Simulation summary

When the substitutional Ni-Cl pair (both on Cu sites) in Cu [Fm-3m] (cell with 108 lattice sites, actual separation 3.72 Å, nominal site separation 3.57 Å, 4 mutual host neighbours) is calculated with r2SCAN meta-GGA, the shortest Cl-Cu distance is 2.55 Å and the displacement of Cl off the lattice site is 0.12 Å.